Simulation summary

| crystal | space group | method | result |
|---|---|---|---|
| monoclinic GaSc5N6 | P2/m | r2SCAN meta-GGA | E_form -1.85 eV atom⁻¹ |
| tetragonal Zn6ScY | P4/mmm | revTPSS | mean atomic volume 15.9 A^3/atom |